Computed values

When a sheet of γ-InSe in R3m (3 layers) is calculated with optB88-vdW, the ionization potential is 5.74 eV.